Formula, Symmetry, Theory, Absorption cross section per unit volume of a small sphere in water from 400 to 700 nm [μm²/μm³], Absorption cross section per unit volume of a small sphere in water from 700 to 1350 nm [μm²/μm³]
NiZnGa, "Amm2, No. 38", DFT-r2SCAN, 21, 6.9